DFT results

1. tetragonal La2Sb (space group P4/nmm), (101) facet, 8.2-Å-thick slab: LDA workfunction 2.6 eV
2. Cu2ZrS3 (space group C2/m), (001) surface, 19.2 Å film: PBEsol calculated band gap Eg 0.3 eV
3. AgAl3AsPTe2 (space group I212121): PET-OMat-S (machine-learned potential) cell volume per atom 26 Å³/atom
4. monoclinic ordered AgTe0.5S0.5 (space group Pc), neutral V_S center, 32-atom host supercell: HSE06 calculated largest eigenvalue gap in the neighborhood of the Fermi level 1.122 eV, calculated HOMO-LUMO energy gap ΔEHL 1.122 eV
5. TiMo6 (space group Fmmm), (100) surface, 4.7 Å film: r2SCAN+SOC workfunction 3.8 eV
6. monoclinic Pb4O2SBr2 (space group C2/m), free-standing 2D crystal, thickness of 2 layers: HSE12+SOC E_vac − E_VBM 6.1 eV
7. monoclinic Zn2Cd3MgTe3Se3 (space group Cm): HSE06 average nearest-neighbor distance around Se (CN = 4) 2.610 angstrom, average nearest-neighbor distance around Te (CN = 4) 2.757 angstrom
8. monoclinic HgCsBrI2 (space group P21/m), (110) facet, 10.2-Å-thick slab: HISS (remark: doubtful: it includes the strain energy of another functional's geometry) surface formation energy 0.0 J/m²
9. tetragonal Sn2InSe4 (space group I-42d), (110) facet, 7.0-Å-thick slab: r2SCAN surface formation energy 0.3 J/m²
10. orthorhombic HgCd2S2Se (space group Imm2), (010) facet, 8.4-Å-thick slab: HSEsol calculated lowest direct band-gap energy E_dir 1.822 eV
11. Sn2Si3 (space group Cm), Sb substituting for Sn (site 1 of 4), 1 in 12: HSE06 density of states within about 0.4 eV of the Fermi energy 0.173 states/eV per atom
12. trigonal In2Mg7 (space group P-31m), (10-10) facet, 9.5-Å-thick slab: HSE06 workfunction 3.7 eV
13. Sr3PbBa2B2N6 (space group I4mm): HSE06 calculated band gap Eg 1.5 eV
14. rhombohedral ZrBaO3 (space group R-3c), (10-10) facet, 6.8-Å-thick slab: r2SCAN+D3(BJ) E_vac − E_VBM 5.7 eV
15. trigonal ZnAg7Au3 (space group P3), neutral V_Ag center (next to 7 Ag, 2 Au and 2 Zn), supercell size: 33 atoms, reference: pure elements: MACE-MPA-0 (machine-learned potential) formation enthalpy 0.6 eV
16. Ti3Cu3O (space group Fd-3m), Fe substituting for Cu (6-fold site), 1 in 12: HSE06 density of states within about 0.4 eV of the Fermi energy 0.407 states/eV per atom, spin polarisation in the vicinity of the Fermi level -0.46 %, total magnetic moment per cell 3.819 μB, largest single-site spin moment (m_max) 3.371 μB
17. AlZr3C2 MAX phase (space group P63/mmc), Ti_Al center, 1 of 6 replaced: r2SCAN substitutional energy 1.6 eV
18. orthorhombic RhScAs (space group Pnma), (001) facet, 11.2-Å-thick slab: r2SCAN surface formation energy 1.7 J/m²
19. SrGa5 (space group P6/mmm), (11-20) surface, 11.4 Å film: PBEsol surface formation energy 0.7 J/m²
20. triclinic Al3Ga4Sb7 (space group P1), Si_Al center (site 1 of 2), 1 of 6 replaced: r2SCAN+rVV10 (remark: doubtful) substitutional energy 1.7 eV
21. tetragonal AlAgCoTi (space group P4mm), neutral V_Ag center, 32-atom host supercell: PBEsol density of states within about 0.4 eV of the Fermi energy 0.856 states/eV per atom, total magnetic moment per cell 0.013 μB, largest single-site spin moment (m_max) 0.382 μB
22. monoclinic HfPbK2Se4 (space group P2/m), neutral V_Hf center, supercell size: 32 atoms, reference: pure elements: HSE06 (remark: doubtful: it includes the strain energy of another functional's geometry) formation enthalpy 7.1 eV
23. tetragonal Ti2Ca2BaH14 (space group I4/mmm): r2SCAN+rVV10 calculated largest eigenvalue gap in the neighborhood of the Fermi level 1.708 eV, calculated HOMO-LUMO energy gap ΔEHL 1.708 eV
24. orthorhombic KAs (space group P212121), (001) facet, 17.3-Å-thick slab: PBEsol conduction band minimum below the vacuum level 1.2 eV